Computed values

HSE06 gives a neutral Sb(In) center (site 2 of 2) in InAl2Sb3 (Pm) (48 atoms per supercell, pure elements as reference) (remark: doubtful: it includes the strain energy of another functional's geometry) a defect formation enthalpy ΔH_f of 1.77 eV.
r2SCAN gives the (100) surface of CsCu2Cl2I (P2_1/m) (21.2 Å slab) a valence band maximum below the vacuum level of 4.55 eV.